- lead ferrotantalate (Pb₂FeTaO₆) (Fm-3m, #225), +3% uniaxial deformation along [111]: PBEsol (remark: not the ground state) volume per atom 13 Å³/atom